Formula; Theory; Remark; Thermodynamic threshold (T = 0 K) [eV]
the gas-phase dissociative ionization e⁻ + SiCl(OH) → Si(OH) + Cl⁺ + 2 e⁻; r2SCAN-D4//ωB97X-D3(BJ); not checked against measurements; 17.65
the gas-phase dissociative ionization e⁻ + SbO2 → SbO⁺ + O + 2 e⁻; ωB97M-V//ωB97X-D3(BJ); not checked against measurements; 11.15
gas-phase dissociative ionization e⁻ + NbMe4 → NbMe3 + CH3⁺ + 2 e⁻; B2GP-PLYP-D3(BJ)//ωB97X-D3(BJ); not checked against measurements; 12.66
the gas-phase dissociative ionization e⁻ + Al(nBu)Cl2 → AlCl2⁺ + nBu + 2 e⁻; PBE0-D3(BJ)//ωB97X-D3(BJ); not checked against measurements; 11.23
electron-induced dipolar dissociation of gaseous SiH3(SH) into SiH3⁺ and SH⁻; ωB97M-V//ωB97X-D3(BJ); not checked against measurements; 9.48
gas-phase dissociative electron attachment e⁻ + Sn(vinyl)2 → Sn(vinyl) + C2H3⁻; B2GP-PLYP-D3(BJ)//ωB97X-D3(BJ); not checked against measurements; 2.23
gas-phase ion-pair formation e⁻ + VO(OiPr)2 → V(OiPr)2⁺ + O⁻ + e⁻; B2GP-PLYP-D3(BJ)//ωB97X-D3(BJ); not checked against measurements; 11.75
gas-phase electron-impact dissociative ionization ReBr4 + e⁻ → Br⁺ + ReBr3 + 2e⁻; r2SCAN-D4//ωB97X-D3(BJ); not checked against measurements; 14.75